Simulation summary

Compound  Functional  Remark  Closest Ru separation at the diffusion saddle point (lowest-barrier hop) [Å]  Δz from the clean surface's topmost atom, at the saddle point of the hop with the lowest activation energy [Å]  Bader charge at the saddle point of the lowest-barrier hop [e]  abs(μ_spin) on the adatom (Hirshfeld, easiest-hop saddle) [Bohr magnetons]
isolated Co adatom on Ru(0001) with 25% Mo in the top layer  r2SCAN+rVV10  the added element's arrangement is assumed  2.35  1.93  0.12  2.14